We ran r²SCAN+rVV10 on SrCaGa6 (Imma) and found that its largest principal plasma frequency is 4.57 eV and its range of the plasma energy ħω_p over all directions (highest minus lowest) is 3.40 eV.

We ran r²SCAN+rVV10 on the Li-Ir-Pd-Pt compound Li<sub>4</sub>Ir<sub>2</sub>PdPt<sub>2</sub> (R-3m) and found that its largest principal plasma frequency is 7.40 eV and its range of the plasma energy ħω_p over all directions (highest minus lowest) is 6.53 eV.

We ran r²SCAN+rVV10 on ε-titanium(II) oxide and found that its largest principal plasma frequency is 1.97 eV and its range of the plasma energy ħω_p over all directions (highest minus lowest) is 0.06 eV.

When lutetium rhodium boride (LuRh<sub>3</sub>B<sub>2</sub>) (P6/mmm) is calculated with r²SCAN+rVV10, the largest principal plasma frequency is 7.50 eV and the range of the plasma energy ħω_p over all directions (highest minus lowest) is 4.64 eV.

When lutetium zirconium antimonide (Lu<sub>2</sub>ZrSb<sub>2</sub>) (P4/nmm) is calculated with r²SCAN+rVV10, the largest principal plasma frequency is 3.15 eV and the plasma frequency anisotropy ω<sub>p</sub>,mid/ω<sub>p</sub>,min is 6.0.

When lutetium cobalt rhodium boride (LuCoRh<sub>2</sub>B<sub>2</sub>) (Cmmm) is calculated with r²SCAN+rVV10, the largest principal plasma frequency is 6.13 eV and the range of the plasma energy ħω_p over all directions (highest minus lowest) is 3.44 eV.

We ran r²SCAN+rVV10 on mitrofanovite Pt<sub>3</sub>Te<sub>4</sub> (R-3m) and found that its largest principal plasma frequency is 5.03 eV and its average basal-plane plasma frequency ω<sub>pl</sub> is 5.03 eV.

We ran r²SCAN+rVV10 on the Li-Cu-Sn compound LiCu<sub>2</sub>Sn (P6<sub>3</sub>/mmc) and found that its largest principal plasma frequency is 6.21 eV and its range of the plasma energy ħω_p over all directions (highest minus lowest) is 0.18 eV.

We ran r²SCAN+rVV10 on potassium silver selenide (KAg<sub>5</sub>Se) (P-3) and found that its largest principal plasma frequency is 4.72 eV and its range of the plasma energy ħω_p over all directions (highest minus lowest) is 1.58 eV.

When La<sub>3</sub>Si<sub>3</sub>F<sub>2</sub> (Cmcm) is calculated with r²SCAN+rVV10, the largest principal plasma frequency is 2.69 eV and the plasma frequency anisotropy ω<sub>p</sub>,mid/ω<sub>p</sub>,min is 3.9.

We ran r²SCAN+rVV10 on the Ba-Hg-In compound Ba<sub>3</sub>Hg<sub>10</sub>In (Immm) and found that its largest principal plasma frequency is 3.32 eV and its range of the plasma energy ħω_p over all directions (highest minus lowest) is 0.78 eV.

When nickel palladium telluride (NiPd<sub>2</sub>Te<sub>6</sub>) (P-31m) is calculated with r²SCAN+rVV10, the largest principal plasma frequency is 4.29 eV and the average basal-plane plasma frequency ω<sub>pl</sub> is 4.29 eV.

When lanthanum osmium iodide (La<sub>2</sub>Os<sub>2</sub>I) (P6<sub>3</sub>/mmc) is calculated with r²SCAN+rVV10, the largest principal plasma frequency is 2.56 eV and the plasma frequency anisotropy ω<sub>p</sub>,mid/ω<sub>p</sub>,min is 1.9.

We ran r²SCAN+rVV10 on titanium molybdenum germanide (Ti<sub>2</sub>Mo<sub>3</sub>Ge<sub>3</sub>) (Fmm2) and found that its largest principal plasma frequency is 2.59 eV.

We ran r²SCAN+rVV10 on cesium palladium bismuth sulfide (CsPd<sub>5</sub>BiS<sub>2</sub>) (P4/mmm) and found that its largest principal plasma frequency is 4.49 eV and its range of the plasma energy ħω_p over all directions (highest minus lowest) is 3.85 eV.

We ran r²SCAN+rVV10 on cesium copper phosphide (CsCu<sub>6</sub>P<sub>2</sub>) (P4/mmm) and found that its largest principal plasma frequency is 5.31 eV and its range of the plasma energy ħω_p over all directions (highest minus lowest) is 4.43 eV.

When the Li-Pt-Au compound Li<sub>2</sub>PtAu (I4/mmm) is calculated with r²SCAN+rVV10, the largest principal plasma frequency is 8.51 eV and the range of the plasma energy ħω_p over all directions (highest minus lowest) is 4.02 eV.

When monoclinic tantalum(IV) telluride (C2/m) is calculated with r²SCAN+rVV10, the largest principal plasma frequency is 3.41 eV and the average basal-plane plasma frequency ω<sub>pl</sub> is 2.61 eV.

We ran r²SCAN+rVV10 on Y<sub>3</sub>Ni<sub>4</sub>B<sub>4</sub>C<sub>3</sub> (I4/mmm) and found that its largest principal plasma frequency is 3.45 eV and its range of the plasma energy ħω_p over all directions (highest minus lowest) is 0.83 eV.

When Mo2S3 (P21/m) is calculated with r²SCAN+rVV10, the largest principal plasma frequency is 4.64 eV.

We ran r²SCAN+rVV10 on In5N3 (P3m1) and found that its largest principal plasma frequency is 4.51 eV and its range of the plasma energy ħω_p over all directions (highest minus lowest) is 3.29 eV.

We ran r²SCAN+rVV10 on yttrium tin germanide (Y<sub>3</sub>Sn<sub>2</sub>Ge<sub>3</sub>) (Cmcm) and found that its largest principal plasma frequency is 5.03 eV and its range of the plasma energy ħω_p over all directions (highest minus lowest) is 3.61 eV.

When calcium platinum zinc germanide (Ca<sub>2</sub>PtZnGe<sub>2</sub>) (P-6m2) is calculated with r²SCAN+rVV10, the largest principal plasma frequency is 5.10 eV and the range of the plasma energy ħω_p over all directions (highest minus lowest) is 2.72 eV.

We ran r²SCAN+rVV10 on 1T-moly disulfide and found that its largest principal plasma frequency is 3.81 eV and its average basal-plane plasma frequency ω<sub>pl</sub> is 3.81 eV.